First-principles data

## TiV2Si6 in No. 21, Nb(V) center, 1 in every 8 substituted
MACE-MPA-0 (machine-learned potential) results
substitution energy: -0.2 eV

## TiCoGe2 in P4/nmm
DFT-r2SCAN results
lattice constant a: 3.704 Å
lattice constant c: 8.347 Å
density: 7.312 g/cm³
mean distance to the nearest neighbour: 2.497 Å
shortest distance between two atoms: 2.333 Å